Relaxed structures from a DFT study of a Si vacancy near the interface of Al2O3 on Si(001)

They can include metastable forms and reference structures, such as a clean host or a free molecule. Learned potentials proposed many of the starting structures, and made any amorphous part.

A periodic cell (Al54H4O93Si103, charge -3, net moment 1 μB), relaxed in r2SCAN:
254
Lattice="10.8885 0 0 0 10.8885 0 0.0498 0.3116 31.9149" pbc="T T T"
O 4.033 7.069 0.066
Si 0.202 5.317 0.546
Si 6.054 10.451 0.517
Si 8.436 2.605 0.551
Si 2.637 3.263 0.628
Si 5.161 5.961 0.556
Si 7.766 8.776 0.638
Si 10.725 0.422 0.688
Si 3.074 8.244 0.713
Si 6.894 1.395 1.85
Si 6.919 6.932 1.825
Si 1.385 6.978 1.82
Si 1.442 1.631 1.91
Si 9.481 4.287 1.866
Si 9.536 9.677 1.903
Si 4.15 4.379 1.993
Si 4.36 9.666 2.003
Si 2.876 0.198 3.195
Si 5.624 2.946 3.211
Si 10.868 2.951 3.248
Si 10.857 8.231 3.248
Si 8.236 0.16 3.331
Si 2.728 5.681 3.308
Si 5.632 8.232 3.353
Si 7.132 4.495 4.342
Si 9.336 6.761 4.411
Si 4.203 1.591 4.541
Si 1.413 9.686 4.473
Si 9.585 1.562 4.647
Si 1.367 4.286 4.626
Si 4.159 6.965 4.665
Si 6.928 9.647 4.701
Si 0.09 0.153 5.91
Si 5.517 0.192 5.946
Si 2.793 2.907 5.92
Si 8.169 2.983 5.882
Si 5.586 5.533 5.869
Si 10.863 5.687 5.898
Si 2.766 8.371 5.925
Si 8.325 8.259 5.955
Si 1.434 1.524 7.285
Si 6.894 1.566 7.294
Si 4.171 4.271 7.267
Si 9.579 4.265 7.282
Si 1.407 6.979 7.278
Si 6.868 6.95 7.282
Si 4.136 9.709 7.298
Si 9.616 9.695 7.293
Si 8.257 0.178 8.648
Si 0.049 2.889 8.641
Si 5.499 2.908 8.646
Si 2.801 5.619 8.629
Si 5.509 8.324 8.644
Si 2.777 0.165 8.669
Si 8.228 5.611 8.663
Si 0.077 8.351 8.659
Si 4.147 1.536 9.999
Si 1.426 4.257 9.987
Si 6.87 4.251 10.028
Si 4.156 6.958 10.029
Si 9.588 7.001 10.008
Si 6.892 9.69 9.999
Si 9.589 1.531 10.053
Si 1.415 9.694 10.054
Si 5.544 0.195 11.333
Si 0.06 5.632 11.337
Si 0.046 0.158 11.44
Si 2.766 2.872 11.352
Si 8.193 2.88 11.412
Si 5.557 5.628 11.41
Si 2.782 8.311 11.389
Si 8.23 8.333 11.404
Si 4.203 9.705 12.65
Si 4.185 4.193 12.673
Si 9.554 4.311 12.687
Si 1.422 1.537 12.78
Si 6.848 1.501 12.815
Si 1.399 6.948 12.754
Si 6.927 6.975 12.83
Si 9.539 9.694 12.824
Si 10.854 2.953 14.037
Si 2.839 5.533 13.987
Si 2.873 11.008 14.043
Si 10.894 8.287 14.147
Si 5.545 8.43 14.081
Si 5.47 2.874 14.158
Si 8.289 5.58 14.22
Si 8.164 0.159 14.258
Si 4.17 6.978 15.249
Si 1.455 4.203 15.345
Si 1.46 9.68 15.354
Si 9.511 1.665 15.514
Si 6.851 4.198 15.545
Si 4.111 1.487 15.56
Si 9.611 6.954 15.673
Si 6.777 9.692 15.706
Si 0.483 0.615 16.394
Si 2.164 2.301 16.564
Si 5.703 5.91 16.642
Si 2.691 8.141 16.607
Si 0.532 5.816 16.737
Si 7.982 8.106 17.017
Si 5.592 0.434 17.097
Si 7.971 2.72 17.056
O 1.59 7.021 17.158
O 6.856 6.918 17.298
O 6.967 1.381 17.532
H 0.179 0.337 17.832
H 4.911 5.374 17.769
O 3.597 8.712 17.81
O 2.16 2.368 18.237
O 0.442 5.045 18.187
O 8.523 8.748 18.396
O 8.318 3.318 18.5
O 5.186 0.379 18.748
Al 1.59 0.846 19.265
Al 1.012 3.623 19.251
O 1.482 10.019 19.297
Al 7.009 0.867 19.421
Al 3.724 8.245 19.463
O 8.769 0.581 19.617
O 5.421 7.582 19.635
O 0.323 2.036 19.703
O 2.448 4.65 19.654
O 5.36 4.688 19.848
Al 1.134 6.04 19.751
O 7.909 5.57 19.889
Al 8.637 9.597 19.943
O 2.237 7.458 20.009
Al 6.245 6.115 20.072
O 10.678 7.206 20.099
Al 7.67 3.736 20.175
O 6.584 2.284 20.332
O 6.903 10.129 20.319
Al 4.411 0.209 20.432
Al 0.845 8.77 20.369
O 2.862 1.049 20.51
O 0.167 4.697 20.534
Al 3.866 4.404 20.617
Al 9.82 1.556 20.65
Al 9.138 6.564 20.737
O 4.27 9.395 20.697
O 10.157 9.607 20.819
Al 6.008 8.696 20.979
O 8.085 8.059 21.101
O 9.082 3.088 21.199
O 4.108 2.999 21.662
O 6.118 6.573 21.817
O 5.243 0.706 21.924
Al 2.712 1.934 22.048
O 3.41 5.479 22.04
O 10.579 0.889 22.07
Al 5.842 2.484 22.1
O 6.938 4.027 22.078
O 1.357 9.18 22.131
Al 10.497 4.36 22.168
O 1.473 3.198 22.291
O 9.099 5.633 22.273
Al 10.602 9.989 22.54
O 6.202 9.108 22.74
Al 4.668 6.429 22.785
O 7.381 1.636 22.917
Al 8.197 8.393 22.907
Al 6.674 10.901 22.906
Al 8.331 3.094 23.007
Al 2.186 4.637 23.025
Al 7.225 5.537 23.139
O 0.73 5.593 23.069
O 9.987 8.258 23.199
O 8.352 10.173 23.231
O 2.074 0.922 23.319
O 3.976 7.922 23.26
Al 2.42 8.72 23.415
O 10.072 3.113 23.493
Al 0.343 1.694 23.607
O 5.343 2.733 23.994
O 5.49 5.528 24.016
Al 10.892 6.949 23.985
O 7.632 7.121 23.994
Al 4.966 9.167 24.272
O 10.691 10.791 24.267
O 2.998 4.03 24.434
O 7.958 4.315 24.35
O 5.776 10.798 24.509
O 1.463 7.814 24.599
O 3.22 9.785 24.617
Al 4.746 4.182 24.775
Al 9.068 10.479 24.852
Al 2.177 0.399 25.08
Al 5.113 1.401 25.094
O 1.018 1.977 25.356
O 10.231 6.114 25.377
O 3.468 1.505 25.585
Al 8.848 5.049 25.649
Al 7.339 7.662 25.691
O 5.631 8.243 25.651
O 8.482 9.048 25.697
Al 2.292 3.104 25.904
O 8.508 0.637 26.161
Al 1.934 8.349 26.266
O 1.452 10.149 26.433
O 4.494 4.39 26.536
O 1.799 4.885 26.476
O 7.685 6.078 26.483
O 5.858 2.018 26.588
O 9.864 4.232 26.883
O 3.392 7.361 26.852
Al 0.284 5.663 26.961
Al 7.342 1.379 27.211
Al 3.266 5.595 27.189
O 0.701 7.465 27.178
Al 5.105 8.073 27.444
Al 8.187 9.738 27.379
O 2.846 2.786 27.614
O 7.196 8.273 27.649
Al 4.699 2.858 27.713
Al 0.431 10.839 27.761
O 9.913 9.719 27.918
Al 9.686 2.97 28.059
O 7.966 2.65 28.206
Al 7.554 6.588 28.216
O 7.035 10.877 28.221
O 5.619 6.547 28.335
O 10.582 1.48 28.367
O 4.66 9.434 28.366
Al 10.595 8.13 28.489
O 9.338 6.951 28.617
O 0.517 5.338 28.78
O 4.445 1.362 28.852
Al 2.699 1.63 28.926
O 1.831 10.994 28.908
O 5.584 3.785 28.974
O 3.246 5.241 29.003
Al 5.426 10.749 29.156
O 7.941 5.202 29.298
Al 4.973 5.388 29.486
Al 7.25 3.624 29.565
O 9.961 3.54 29.712
Al 9.752 5.449 29.652
Al 1.748 4.538 29.756
O 0.652 8.637 29.774
O 1.631 2.715 29.898
Al 10.848 2.033 30.209
Al 1.483 9.969 30.355
O 5.737 10.889 30.852
O 0.457 0.403 31.036
O 7.573 3.129 31.149
O 5.568 5.536 31.068
O 10.328 6.086 31.148
H 8.242 8.773 31.147
H 3.522 2.941 31.479
O 2.69 9.596 31.467
O 1.673 4.7 31.607
O 9.784 1.91 31.822

A periodic cell (Al54H4O93Si103, charge -2), relaxed in r2SCAN:
254
Lattice="10.8885 0 0 0 10.8885 0 0.0498 0.3116 31.9149" pbc="T T T"
O 3.932 7.059 0.093
O 1.192 4.15 0.183
Si 6.004 10.275 0.529
Si 8.33 2.513 0.611
Si 5.027 5.92 0.577
Si 10.645 0.365 0.719
Si 0.013 5.248 0.695
Si 2.436 3.191 0.76
Si 2.961 8.211 0.755
Si 7.661 8.504 0.81
Si 6.814 1.254 1.831
Si 1.291 6.923 1.861
Si 9.437 9.603 1.917
Si 1.405 1.479 1.973
Si 4.053 4.309 1.981
Si 4.269 9.635 2.01
Si 9.293 4.104 2.111
Si 6.705 6.71 2.079
Si 5.692 2.991 3.106
Si 2.866 0.161 3.253
Si 10.879 2.819 3.312
Si 2.7 5.661 3.33
Si 10.806 8.21 3.262
Si 8.201 0.124 3.355
Si 5.5 8.251 3.398
Si 7.534 4.864 3.813
Si 4.257 1.626 4.519
Si 1.394 9.644 4.539
Si 1.367 4.241 4.636
Si 9.357 6.761 4.578
Si 9.571 1.494 4.701
Si 4.086 6.969 4.715
Si 6.883 9.626 4.71
Si 8.231 3.111 5.738
Si 5.712 5.61 5.715
Si 5.53 0.221 5.947
Si 2.84 2.91 5.916
Si 0.105 0.137 5.953
Si 0.026 5.641 5.971
Si 8.281 8.29 6.018
Si 2.748 8.373 5.989
Si 6.936 1.663 7.196
Si 4.284 4.305 7.165
Si 1.468 1.534 7.288
Si 9.59 4.24 7.305
Si 1.422 6.984 7.328
Si 6.851 6.953 7.304
Si 4.15 9.735 7.308
Si 9.637 9.696 7.325
Si 8.268 0.241 8.599
Si 5.536 2.935 8.606
Si 2.88 5.618 8.588
Si 2.794 0.179 8.681
Si 0.085 2.891 8.652
Si 8.238 5.613 8.662
Si 0.083 8.348 8.697
Si 5.518 8.351 8.656
Si 9.613 1.541 10.047
Si 4.179 1.563 9.976
Si 1.483 4.268 9.961
Si 6.884 4.259 10.025
Si 4.175 6.975 10.028
Si 9.591 7 10.02
Si 6.912 9.739 9.972
Si 1.432 9.706 10.065
Si 5.565 0.222 11.323
Si 2.798 2.886 11.344
Si 0.101 5.638 11.317
Si 0.061 0.169 11.443
Si 8.216 2.89 11.404
Si 5.573 5.642 11.405
Si 2.798 8.32 11.391
Si 8.241 8.369 11.388
Si 4.226 9.722 12.637
Si 4.202 4.211 12.672
Si 9.589 4.32 12.67
Si 6.869 1.517 12.81
Si 1.443 1.553 12.769
Si 1.416 6.958 12.753
Si 6.938 7.004 12.815
Si 9.553 9.709 12.824
Si 10.876 2.966 14.034
Si 2.854 5.546 13.99
Si 2.89 11.021 14.03
Si 5.488 2.891 14.15
Si 10.908 8.299 14.142
Si 5.558 8.448 14.078
Si 8.314 5.605 14.191
Si 8.181 0.174 14.256
Si 4.183 6.997 15.249
Si 1.47 4.218 15.349
Si 1.475 9.694 15.342
Si 4.127 1.503 15.544
Si 9.528 1.681 15.511
Si 6.871 4.224 15.518
Si 9.625 6.969 15.669
Si 6.794 9.706 15.701
Si 0.5 0.628 16.389
Si 2.183 2.312 16.559
Si 5.723 5.926 16.632
Si 2.697 8.155 16.605
Si 0.54 5.826 16.744
Si 7.978 2.746 17.039
Si 7.996 8.122 17.018
Si 5.606 0.449 17.078
O 1.598 7.034 17.161
O 6.87 6.933 17.3
O 6.978 1.402 17.514
H 0.202 0.346 17.828
H 4.936 5.372 17.753
O 3.596 8.734 17.809
O 2.184 2.374 18.233
O 0.444 5.061 18.201
O 8.533 8.761 18.403
O 8.299 3.347 18.488
O 5.198 0.393 18.729
Al 1.053 3.632 19.238
Al 1.601 0.857 19.263
O 1.484 10.031 19.305
Al 7.02 0.893 19.398
Al 3.723 8.268 19.461
O 8.781 0.609 19.611
O 2.488 4.671 19.619
O 5.421 7.606 19.629
O 0.339 2.056 19.692
O 5.402 4.692 19.843
Al 1.149 6.051 19.751
O 7.912 5.606 19.877
Al 8.642 9.635 19.938
O 2.241 7.475 20.015
Al 6.248 6.145 20.058
O 10.682 7.21 20.108
Al 7.637 3.768 20.152
O 6.58 2.292 20.326
O 6.904 10.164 20.313
Al 4.433 0.221 20.408
Al 0.848 8.781 20.372
O 2.882 1.058 20.501
Al 9.831 1.595 20.638
Al 3.892 4.421 20.596
O 0.248 4.683 20.566
Al 9.116 6.623 20.719
O 4.277 9.413 20.696
O 10.157 9.622 20.827
Al 6.015 8.726 20.972
O 8.066 8.099 21.1
O 9.068 3.124 21.178
O 4.124 3.024 21.649
O 6.105 6.585 21.813
O 5.226 0.724 21.927
O 3.401 5.486 22.027
O 10.602 0.923 22.059
Al 2.786 1.904 22.059
Al 5.844 2.49 22.081
O 6.924 4.042 22.072
Al 10.438 4.421 22.149
O 1.365 9.201 22.133
O 9.08 5.679 22.248
O 1.505 3.123 22.369
Al 10.625 10.024 22.538
O 6.202 9.13 22.743
Al 4.65 6.45 22.778
O 7.362 1.657 22.921
Al 8.193 8.428 22.906
Al 6.658 10.922 22.925
Al 8.321 3.108 22.988
Al 2.166 4.636 22.999
O 0.713 5.598 23.067
Al 7.212 5.559 23.12
O 9.983 8.284 23.198
O 2.153 0.899 23.343
O 3.969 7.948 23.271
O 8.342 10.202 23.265
Al 2.413 8.751 23.43
Al 0.413 1.796 23.534
O 10.065 3.161 23.461
O 5.286 2.712 23.994
O 5.473 5.546 24.015
Al 10.886 6.969 23.974
O 7.639 7.136 23.977
O 7.944 4.33 24.325
Al 4.964 9.17 24.287
O 10.733 10.807 24.261
O 2.975 4.103 24.447
O 5.727 10.816 24.514
O 1.448 7.828 24.598
Al 4.735 4.182 24.74
O 3.196 9.766 24.706
Al 9.114 10.479 24.861
Al 2.132 0.428 25.105
Al 5.062 1.406 25.122
O 1.028 2.044 25.312
O 10.238 6.125 25.379
Al 8.857 5.031 25.622
O 5.682 8.263 25.648
O 3.429 1.554 25.717
Al 7.377 7.658 25.673
O 8.523 9.039 25.712
Al 2.303 3.143 25.894
O 8.531 0.618 26.183
Al 1.96 8.403 26.239
O 4.461 4.31 26.513
O 7.698 6.067 26.456
O 1.419 10.193 26.452
O 5.847 1.992 26.603
O 1.825 4.888 26.573
O 9.854 4.19 26.839
O 3.436 7.405 26.772
Al 0.253 5.704 26.959
Al 3.368 5.671 27.109
Al 7.337 1.351 27.207
O 0.76 7.486 27.201
Al 5.152 8.078 27.422
Al 8.202 9.719 27.389
Al 4.701 2.834 27.735
O 7.225 8.247 27.675
O 2.72 2.864 27.776
Al 0.394 10.832 27.784
Al 9.649 2.947 28.036
O 9.912 9.69 27.962
O 7.932 2.628 28.206
Al 7.585 6.548 28.192
O 7.034 10.851 28.22
O 5.61 6.507 28.262
O 4.657 9.415 28.348
O 10.584 1.484 28.353
Al 10.606 8.098 28.508
O 9.405 6.851 28.555
O 0.492 5.212 28.729
O 4.411 1.319 28.828
Al 1.874 4.166 28.941
O 3.286 5.252 28.883
Al 2.675 1.512 29.006
O 5.569 3.76 28.996
O 1.784 10.904 28.957
Al 5.438 10.703 29.155
O 7.925 5.188 29.301
Al 4.975 5.391 29.469
Al 7.252 3.608 29.583
O 9.883 3.49 29.706
Al 9.772 5.377 29.689
O 1.596 2.658 29.918
O 0.553 8.55 29.885
Al 10.8 2.051 30.264
Al 1.365 9.913 30.416
O 5.75 10.776 30.852
O 0.349 0.384 31.043
O 5.52 5.593 31.061
O 7.537 3.131 31.183
O 10.15 5.952 31.266
H 8.142 8.411 31.344
H 3.29 3 31.518
O 2.582 9.595 31.533
O 9.768 1.944 31.902

A periodic cell (Al54H4O93Si103, charge -2), relaxed in r2SCAN:
254
Lattice="10.8885 0 0 0 10.8885 0 0.0498 0.3116 31.9149" pbc="T T T"
O 4.297 7.195 0.205
Si 0.312 5.345 0.533
Si 6.063 10.523 0.522
Si 8.497 2.707 0.623
Si 2.703 3.265 0.623
Si 10.753 0.477 0.688
Si 5.333 5.989 0.652
Si 3.177 8.304 0.694
Si 7.747 8.836 0.669
Si 1.468 7.018 1.751
Si 6.947 1.436 1.86
Si 1.509 1.614 1.888
Si 9.548 9.729 1.861
Si 4.187 4.417 1.998
Si 9.671 4.353 2.001
Si 4.357 9.764 2.003
Si 7.097 7.06 2.068
Si 10.78 8.15 3.114
Si 2.858 0.201 3.215
Si 5.66 2.984 3.197
Si 8.229 0.142 3.34
Si 0.069 2.866 3.264
Si 2.72 5.686 3.295
Si 5.563 8.318 3.36
Si 8.916 6.362 3.906
Si 1.34 9.621 4.434
Si 7.087 4.445 4.538
Si 9.59 1.528 4.641
Si 4.21 1.616 4.559
Si 1.381 4.257 4.617
Si 4.128 6.981 4.651
Si 6.878 9.671 4.716
Si 10.671 5.575 5.707
Si 8.22 8.089 5.766
Si 0.048 0.081 5.895
Si 2.77 2.882 5.932
Si 8.174 2.889 5.948
Si 5.502 5.554 5.924
Si 2.689 8.334 5.904
Si 5.464 0.182 5.96
Si 1.247 6.919 7.146
Si 9.536 9.552 7.169
Si 1.395 1.471 7.263
Si 6.836 1.513 7.319
Si 4.116 4.232 7.286
Si 9.554 4.226 7.289
Si 6.826 6.943 7.287
Si 4.07 9.676 7.28
Si 0.018 2.835 8.63
Si 2.681 5.591 8.56
Si 8.185 5.579 8.65
Si 5.447 8.3 8.634
Si 10.894 8.292 8.603
Si 8.215 10.959 8.584
Si 2.73 0.129 8.662
Si 5.46 2.881 8.661
Si 4.101 1.498 9.993
Si 9.543 1.454 10.002
Si 1.377 4.216 9.972
Si 6.831 4.223 10.023
Si 4.066 6.925 9.977
Si 9.543 6.964 9.995
Si 1.352 9.643 10.013
Si 6.84 9.65 9.988
Si 5.503 0.162 11.325
Si 2.725 2.841 11.341
Si 0.017 5.594 11.323
Si 8.158 2.823 11.378
Si 5.487 5.602 11.375
Si 2.723 8.276 11.364
Si 8.186 8.3 11.391
Si 10.889 10.999 11.416
Si 4.155 9.666 12.63
Si 4.14 4.163 12.661
Si 9.517 4.261 12.663
Si 1.355 6.913 12.743
Si 1.379 1.498 12.757
Si 6.811 1.467 12.803
Si 6.867 6.948 12.805
Si 9.496 9.659 12.815
Si 10.821 2.919 14.024
Si 2.8 5.505 13.981
Si 2.835 10.978 14.026
Si 5.433 2.848 14.144
Si 10.858 8.258 14.14
Si 5.503 8.405 14.073
Si 8.243 5.547 14.187
Si 8.129 11.019 14.251
Si 4.134 6.951 15.243
Si 1.419 4.172 15.339
Si 1.424 9.656 15.345
Si 4.081 1.456 15.545
Si 9.481 1.638 15.505
Si 6.813 4.175 15.527
Si 9.573 6.921 15.658
Si 6.743 9.667 15.703
Si 0.447 0.587 16.399
Si 2.137 2.271 16.56
Si 5.672 5.885 16.637
Si 2.662 8.121 16.602
Si 0.502 5.789 16.739
Si 7.945 2.71 17.045
Si 7.954 8.083 17.018
Si 5.572 0.42 17.1
O 1.553 7.005 17.143
O 6.83 6.89 17.289
O 6.949 1.368 17.521
H 0.143 0.303 17.833
H 4.882 5.342 17.761
O 3.58 8.69 17.795
O 2.164 2.35 18.229
O 0.433 5.029 18.194
O 8.502 8.734 18.39
O 8.288 3.325 18.48
O 5.173 0.371 18.747
Al 1.602 0.846 19.285
Al 1.026 3.619 19.256
O 1.497 10.021 19.295
Al 7.008 0.869 19.424
Al 3.73 8.251 19.458
O 8.77 0.586 19.612
O 2.467 4.647 19.641
O 5.429 7.595 19.621
O 0.328 2.035 19.698
Al 1.145 6.038 19.757
O 5.378 4.695 19.851
O 7.917 5.582 19.886
Al 8.638 9.6 19.939
O 2.244 7.459 20.005
Al 6.252 6.13 20.065
O 10.686 7.204 20.101
Al 7.66 3.746 20.17
O 6.581 2.286 20.334
O 6.901 10.132 20.317
Al 4.419 0.207 20.444
Al 0.855 8.772 20.371
O 2.875 1.057 20.521
Al 9.822 1.565 20.649
Al 3.88 4.412 20.618
O 0.205 4.688 20.555
Al 9.139 6.58 20.736
O 4.273 9.393 20.704
O 10.166 9.615 20.814
Al 6.013 8.694 20.99
O 8.094 8.074 21.104
O 9.077 3.097 21.187
O 4.123 3.013 21.67
O 6.119 6.604 21.81
O 5.244 0.716 21.938
O 3.417 5.487 22.042
O 10.601 0.904 22.063
Al 2.746 1.932 22.066
Al 5.851 2.496 22.109
O 6.943 4.044 22.082
O 1.371 9.189 22.131
Al 10.501 4.387 22.18
O 1.496 3.182 22.341
O 9.107 5.648 22.27
Al 10.62 10.008 22.538
Al 4.673 6.444 22.786
O 6.215 9.125 22.75
O 7.386 1.652 22.922
Al 8.214 8.415 22.91
Al 6.682 10.916 22.918
Al 8.338 3.111 23.003
Al 2.202 4.642 23.043
O 0.743 5.602 23.083
Al 7.237 5.556 23.144
O 10.004 8.276 23.201
O 8.365 10.194 23.237
O 2.104 0.912 23.328
O 3.991 7.938 23.27
Al 2.437 8.742 23.42
O 10.079 3.129 23.484
Al 0.377 1.727 23.59
O 5.358 2.754 24.012
O 5.507 5.55 24.015
Al 10.916 6.973 23.99
O 7.651 7.14 23.997
Al 4.984 9.18 24.287
O 10.71 10.818 24.266
O 7.978 4.338 24.355
O 3.025 4.065 24.461
O 5.789 10.818 24.525
O 1.483 7.833 24.607
O 3.236 9.787 24.649
Al 4.775 4.208 24.794
Al 9.089 10.506 24.853
Al 2.196 0.419 25.087
Al 5.132 1.423 25.115
O 1.043 2.008 25.353
O 10.26 6.144 25.39
O 3.485 1.523 25.609
Al 8.875 5.077 25.65
Al 7.366 7.686 25.693
O 5.659 8.263 25.668
O 8.508 9.072 25.703
Al 2.317 3.128 25.917
O 8.533 0.656 26.18
Al 1.974 8.38 26.265
O 1.471 10.179 26.439
O 1.837 4.916 26.509
O 7.714 6.105 26.491
O 5.883 2.048 26.609
O 4.54 4.422 26.564
O 9.889 4.266 26.895
O 3.428 7.388 26.875
Al 0.319 5.7 26.971
Al 7.365 1.403 27.228
Al 3.31 5.625 27.216
O 0.742 7.502 27.198
Al 8.214 9.766 27.381
Al 5.143 8.098 27.463
O 2.877 2.824 27.634
Al 4.737 2.9 27.742
O 7.228 8.3 27.663
Al 0.447 10.873 27.75
O 9.94 9.749 27.931
Al 9.707 2.996 28.055
O 7.991 2.662 28.244
Al 7.591 6.615 28.222
O 7.062 10.9 28.237
O 10.616 1.516 28.367
O 5.659 6.574 28.37
O 4.69 9.453 28.395
Al 10.625 8.162 28.501
O 9.377 6.973 28.629
O 0.558 5.366 28.801
O 4.471 1.387 28.861
Al 2.727 1.64 28.92
O 1.842 11.011 28.916
O 5.621 3.808 29.036
O 3.303 5.271 29.046
Al 5.454 10.778 29.162
O 7.978 5.228 29.303
Al 5.035 5.427 29.542
Al 7.3 3.654 29.601
O 9.991 3.564 29.709
Al 1.797 4.548 29.742
Al 9.788 5.471 29.654
O 0.632 8.649 29.833
O 1.673 2.73 29.915
Al 10.885 2.072 30.2
Al 1.495 9.985 30.357
O 5.764 10.962 30.861
O 0.45 0.433 31.036
O 5.666 5.603 31.125
O 7.649 3.255 31.221
O 10.339 6.048 31.188
H 8.153 8.726 31.189
O 2.767 9.576 31.392
H 3.587 2.959 31.467
O 1.716 4.698 31.621
O 9.871 2.048 31.885
